Calculated properties

* CdZn5S3Se3 [P3m1, #156], [1-100], [11-20] shear strain component = +0.75%: HSE06@PBE calculated min. direct gap 2.086 eV